First-principles data

crystal; symmetry; case; theory; remark; result
ordered TiGe0.5Si1.5; C2; (1 0 0) surface, 8.4 Å film; PET-OMat-S (machine-learned potential); -; E_surf 1.62 J/m²
Ag6AlBi; Pmm2; point defect Zn_{Al}, 1 in 4; PBEsol; doubtful: it includes the strain energy of another functional's geometry; substitutional energy 0.26 eV